We ran DFT (r2SCAN) on Nb5O9 in P-1 and found that its log moment slope with log volume is 2.18 and its hydrostatic bulk modulus is 189 GPa.
When C7H4AgBrO3 in P2_1/c, #14 is calculated with r²SCAN+rVV10, the mean Bader basin volume (Ag) is 19.9 Å³, the mean Bader basin volume (H) is 4.9 Å³, the mean Bader basin volume (C) is 8.8 Å³, the mean Bader basin volume (O) is 15.5 Å³ and the mean Bader basin volume (Br) is 34.1 Å³.
When BaNiIr2 in R-3m is calculated with hybrid DFT (HSE06), the theoretical band gap is 0.00 eV.
When LiScPdGe in F-43m is calculated with DFT (r2SCAN), the distance to the next valence band is 0.22 eV.
We ran r²SCAN shifted to the HSE06 gap on Cm2SeF4 in R-3m, #166 and found that its refractive index at long wavelengths is 2.05, its electronic permittivity is 4.22, its refractive index at 589 nm is 2.10, its birefringence at long wavelengths is 0.006, its birefringence at 589 nm is 0.005 and its Abbe number is 29.
When Rh4MnSc3 in P4/mmm, #123 is calculated with DFT (r2SCAN), the wavelength (dip in reflectance) is 410 nm and the reflectance (dip in reflectance) is 34 %.
We ran r²SCAN+rVV10 on La4Sb2N in I4/mmm, #139 and found that its electrons per atom (filled shells, Sb 5p) is 3.7, its band centre from the Fermi level (filled shells, Sb 5p) is -2.67 eV, its electrons per atom (filled shells, N 2p) is 3.8 and its band centre from the Fermi level (filled shells, N 2p) is -3.15 eV.
We ran r²SCAN+rVV10 on CdCaKBr5 in C2/c, #15 and found that its distance to the next valence band is 0.02 eV.
We ran r²SCAN+U+rVV10 on Mn2PbI8 in C2/m, #12 and found that its band centre from the valence band top (filled shells, I 5p) is -1.70 eV.
When ZrCu2Te2S in C2/m, #12 is calculated with DFT (r2SCAN), the electron mass (along b) is 0.46 m_e, the electron mass (at 4° from a) is 1.1 m_e and the electron mass (at 4° from the normal to the ab plane) is 3.5 m_e.
When tantalum(IV) selenide (TaSe2) in C2/m, #12 is calculated with r²SCAN+rVV10, the colour CIELAB (L*) is 72, the colour CIELAB (a*) is -4, the colour CIELAB (b*) is 21 and the colour CIELAB (C*) is 22.
When RhZr2Ge2 in P4/mbm, #127 is calculated with DFT (r2SCAN), the interband ε2 (0.5 eV) is 19, the interband ε2 (0.75 eV) is 27, the interband ε2 (1 eV) is 28, the interband ε2 (1.25 eV) is 23, the interband ε2 (1.5 eV) is 25 and the interband ε2 (2 eV) is 19.